Calculated properties

crystal  case  method  remark  ΔETS (vs. separated reactants) [eV]  transition-state energy difference between the inhibited and uninhibited surfaces (inhibited − uninhibited, each at its best site) [eV]
bare Ru(0001) surface  reaction RuO4 → RuO3* + O* at a full inhibitor layer of ethanol (bound by EtOH → C2H5O* + ½ H2; 5.7 per nm²), less one molecule per cell,, slab cell with a surface area of 1.57 nm²  optB88-vdW//r2SCAN+rVV10  not checked against measurements; an unconfirmed saddle; other bonds change too; the inhibitors move aside, over an unknown barrier  -4.51  0.06